Compound & Symmetry & Case & Method & Remark & Result \\
\hline
Mn$_5$PtNi$_4$ & P4/mmm & - & DFT-PBEsol & - & volume 12 Å^3/atom \\
WCoCu & P3$_1$12 & on the lattice of WCoAl & BLYP & - & D(E) averaged from about 0.2 eV below to about 0.2 eV above E$_F$ 1.082 states/eV per atom \\
SnWO$_5$ & Cm & at 5 GPa & DFT-r2SCAN & - & lattice parameter a 12.34 Å; unit cell dimension b 7.092 Å; c-axis lattice parameter 7.090 Å; mass per unit volume 7.382 g/cm³; mean distance to the closest neighbouring atom 1.917 Å; shortest W–neighbor distance in the first coordination shell 1.807 Å \\
Sc$_3$In$_2$N$_5$ & R-3m & +3% biaxial strain in the (0001) plane & DFT-PBE & - & electron effective mass 0.68 m₀ \\
ScBSb$_2$ & Amm2 & - & DFT (LDA) & - & D(E) averaged from about 0.4 eV below to about 0.4 eV above E$_F$ 0.505 states/eV per atom \\
TaZrTi$_2$Si$_4$ & Pmmm & - & PET-MAD-S 1.6 (machine-learned potential) & without LO-TO splitting & highest phonon wavenumber at q = 0 (without LO–TO splitting) 399 cm⁻¹ \\
Mn$_2$STe & P2$_1$/m & - & SevenNet-0 (machine-learned potential) & - & G$_{Hill}$ 19.31 GPa; E$_{Hill}$ 50.83 GPa; Hill-averaged Poisson ratio 0.316; speed of sound (longitudinal, polycrystalline) 3.630 km/s; S-wave velocity of the polycrystalline material 1.881 km/s; θ$_D$^el 229.0 K \\
Ga$_4$PAs$_2$Sb & I-42m & - & DFT-PBE & - & G$_{Hill}$ 38.88 GPa; E$_{Hill}$ 95.41 GPa; C11 95.79 GPa; C12 39.13 GPa; C13 39.89 GPa \\
AlInN$_2$ & R-3m & - & DFT-PBEsol & - & bulk modulus B$_0$ 215 GPa \\
Zn3InAlO6 & R3m & +2% biaxial strain in the (0001) plane & PBE+D2 & - & theoretical minimum direct band gap 1.302 eV \\
GaAlP2 & Pmc21 & +2.4% uniaxial strain along [001], other dimensions held & DFT-PBEsol & - & hole effective mass (harmonic mean over directions) 0.324 m₀; E$_{strain}$ 6.359 meV per atom; uniaxial stress (tension positive) 4.112 GPa \\
ScAgSe$_2$ & P2$_1$2$_1$2$_1$ & - & DFT-PBEsol & - & volume 21 Å^3/atom \\